{"formula": "triclinic Ti4Ru2Ir", "sg": "P-1", "xc": "r²SCAN", "average nearest-neighbor distance around Ru (CN = 8) [angstrom]": 2.666}